At the r2SCAN meta-GGA level, orthorhombic VAlB (Cmcm) shows a per-atom electron population of the occupied V(3d) states of 4.0, a vanadium 3d band centre (filled states only, Fermi level at zero) of -2.14 eV, a per-atom electron population of the occupied Al(3p) states of 2.2, an aluminum 3p band centre (filled states only, Fermi level at zero) of -4.13 eV, a per-atom electron population of the occupied B(2p) states of 2.6 and a boron 2p band centre (filled states only, Fermi level at zero) of -4.89 eV.